Formula  System  Method  E_HOMO vs. vacuum level on the side with the atom [eV]  Lowest unoccupied molecular orbital (LUMO) energy with respect to the vacuum on the atom's side of the sheet [eV]
one Pb atom on substrate-free monolayer 1H-MoTe2 with one vacant Mo site  where it lands, in a periodic sheet of 62 atoms  HSE06+rVV10 on r2SCAN+rVV10 geometries  -4.81  -4.17
free-standing defect-free h-BN monolayer with one In adatom, at 4% biaxial tensile strain  where it lands, in a periodic sheet of 72 atoms  r2SCAN+rVV10  -2.99  -2.39